DFT results

| Formula | Symmetry | Case | experiment | Theory | Remark | Result |
|---|---|---|---|---|---|---|
| monoclinic cesium potassium indium bromide (Cs2KInBr4) | P2/m | neutral cesium antisite on the potassium site (Cs_K), 32-atom cell | - | HSE | - | calculated widest band gap in the vicinity of the Fermi level 3.691 eV; calculated ε(lowest unoccupied) − ε(highest occupied) 3.691 eV |
| AuCuSn3 | P-1 | (100) surface, 7.7 Å film | - | r²SCAN | doubtful | DOS near EF (about ±0.2 eV) 0.334 states/eV per atom |
| tetragonal Sn6SiO8 | I-4m2 | scandium-for-tin substitution (Sc_Sn), 1 in 12 | - | r²SCAN | - | a-axis length 7.255 angstrom; c-axis length 10.29 angstrom; average of the 2 shortest interatomic distances from the doping site 1.944 angstrom; relative change in mean atomic volume -2.563 % |
| cubic MgZrPtAg intermetallic | F-43m | (110) surface, 7.0 Å film | - | HSE | doubtful: it includes the strain energy of another functional's geometry | γ_surf 1.29 J m⁻² |
| orthorhombic manganese telluride (MnTe2) | Cmcm | - | MnTe2 (cubic, Pa-3): ordered moment 5 μB (for Mn, 4.2 K) | HSE03 | - | maximum spin magnetic moment on a single atom 4.069 μ_B |
| monoclinic SrMg3Cu intermetallic | P2_1/m | neutral copper vacancy defect (Vac_Cu), 60-atom cell, from the pure elements | - | PET-OMat-S (machine-learned potential) | - | E_f 0.51 eV |
| monoclinic bismuth manganese selenide (BiMnSe3) | P2_1/m | - | - | MS1 | - | DOS near EF (about ±0.2 eV) 0.406 states/eV per atom; spin polarization P close to the Fermi level 21.66 %; maximum spin magnetic moment on a single atom 3.473 μ_B |
| Mg5MnS6 | C2/m | neutral Mg vacancy (site 2 of 3), 36-atom cell, from the pure elements | - | SCAN+rVV10 | doubtful: it includes the strain energy of another functional's geometry | E_f 4.12 eV |
| stannite Cu2CdSiTe4 | I-42m | Co substituting for Cu, 1 in 8 | - | r²SCAN | - | total magnetic moment per cell 2.008 μ_B; maximum spin magnetic moment on a single atom 1.915 μ_B |
| triclinic SrCaMg intermetallic | P-1 | - | - | r²SCAN | - | a-axis length 4.267 angstrom; b-axis length 7.188 angstrom; c-axis length 8.721 angstrom; mass per unit volume 2.063 g cm⁻³; mean nearest-neighbor separation 3.428 angstrom; Mg–neighbour distance averaged over the 8 closest atoms 3.539 angstrom |
| monoclinic Ba2SrB2O6 | C2/m | - | - | HISS+SOC | - | calculated Eg 6.09 eV |
| MnGaGe | P4/nmm | Ag substituting for Mn, 1 in 8 | - | HSE | - | DOS near EF (about ±0.4 eV) 0.279 states/eV per atom; spin polarization P close to the Fermi level -3.51 %; maximum spin magnetic moment on a single atom 4.110 μ_B |
| cubic NbIrNi4 intermetallic | F-43m | - | - | mBEEF | - | DOS near EF (about ±0.4 eV) 0.987 states/eV per atom |
| orthorhombic manganese niobium germanide (MnNb2Ge) | Ama2 | - | - | DFT-LDA | - | ΔEf -0.25 eV/atom |
| Hf3ZrIn3 | P63/m | neutral B interstitial, 28-atom cell | - | MS-PBEl | - | DOS near EF (about ±0.4 eV) 0.684 states/eV per atom |
| LuAgTe2 | P-421m | (001) surface, 9.2 Å film | - | GGA-PBEsol | - | E_vac − E_CBM 3.66 eV |
| CrB-type NiB | - | oxygen-for-boron substitution (O_B), 25% O | - | HSE | - | DOS near EF (about ±0.4 eV) 0.273 states/eV per atom |
| orthorhombic SiS2 | Ibam | iridium-for-silicon substitution (Ir_Si), 1 in 16 | - | PBEsol+SOC | - | total magnetic moment per cell 1 μ_B; maximum spin magnetic moment on a single atom 0.461 μ_B; largest single-atom μ_orb (magnitude) 0.659 μ_B |
| LiNbO3-type ZnGeO3 | R3c | - | - | SCAN | - | mh* (harmonic average over directions) 2.470 m₀ |
| MgZr2Au3 intermetallic | - | slab model of the (101) surface, about 12 Å thick ({301} on the underlying tetragonal axes), with Cu for the outermost Au | - | HISS | - | electron work function 3.85 eV |
| orthorhombic WMoGe2Si2 | Amm2 | neutral molybdenum vacancy defect (Vac_Mo), 36-atom cell, from the pure elements | - | HSE | doubtful: it includes the strain energy of another functional's geometry | E_f 3.18 eV |
| NbRhCoGa | I-4m2 | Sn substituting for Ga, 12.5% Sn | - | HISS | - | DOS near EF (about ±0.4 eV) 0.224 states/eV per atom |
| monoclinic calcium aluminum oxide (CaAl2O4) | P2_1/m | hafnium-for-aluminum substitution (Hf_Al) (site 2 of 2), 1 in 8 | - | HSE | - | calculated widest band gap in the vicinity of the Fermi level 5.249 eV; calculated ε(lowest unoccupied) − ε(highest occupied) 0.907 eV; total magnetic moment per cell 1 μ_B; maximum spin magnetic moment on a single atom 0.113 μ_B |
| rhombohedral Nb4W2RuCu intermetallic | R-3m | molybdenum-for-tungsten substitution (Mo_W), 1 in 8 | - | r2SCAN+SOC | doubtful: it includes the strain energy of another functional's geometry | substitution energy -0.32 eV |
| HfTi5V2N4 | Pm | - | - | r2SCAN+D3(BJ)-ATM+SOC | - | DOS near EF (about ±0.4 eV) 0.525 states/eV per atom |
| tetragonal ZrNb2Al intermetallic | P4/mmm | neutral niobium self-interstitial (Nb_i), 32-atom cell, from the pure elements | - | OFR2 | doubtful: it includes the strain energy of another functional's geometry | E_f 1.72 eV |
| hexagonal ScAgSn intermetallic | P6_3mc | cadmium-for-tin substitution (Cd_Sn), 1 in 12 | - | WC | doubtful: it includes the strain energy of another functional's geometry | substitution energy 1.19 eV |
| CdHg3Se3Te | R3m | - | - | HSE | - | ΔEf -0.39 eV/atom |
| tetragonal hafnium palladium copper silicide (HfPdCuSi2) | I-4m2 | (100) surface, 7.5 Å film | - | DFT-LDA | - | calculated Eg 0.00 eV |
| monoclinic yttrium iridium silicide (Y2IrSi2) | C2/m | - | - | vdW-DF | doubtful: the average over energy may be far from the value at the Fermi level itself, and can even change the other way | DOS near EF (about ±0.4 eV) 0.602 states/eV per atom |
| hexagonal Mg3Y3Pd2Au intermetallic | P-62m | - | - | r2SCAN-L | - | DOS near EF (about ±0.2 eV) 0.822 states/eV per atom |
| Sr2SnO4 | P42/ncm | Si substituting for O (site 1 of 3), 1 in 16 | - | GGA-PBEsol | doubtful: the moment doesn't fit the electron count, so bands are partly filled on this k-mesh | calculated ε(lowest unoccupied) − ε(highest occupied) 0.000 eV |